DFT results

Compound & System & Functional & Remark & +3/+1 CTL relative to the GaN VBM [eV] \\
\hline
V_N near the Al2O3/GaN(0001) interface & distance from interface 1 1.5 Å, within GaN, (0001) Ga-face in contact with Al2O3 & hybrid DFT (HSE06) & one site in one model; the defect moves or rebonds away from this site; includes a wider rearrangement of the stack; this method missed its lab check & 1.49 \\